Calculated properties

Compound & Theory & Shortest adatom–Hf bond length at the global-minimum site [Å] & Δz from the clean surface's topmost atom, at the most stable binding site [Å] & abs(ms) of the adatom from Hirshfeld partitioning, lowest-energy adsorption site [Bohr magnetons] \\
\hline
a single Hf adatom on Hf(0001) & PBEsol & 2.76 & 2.12 & 0.00 \\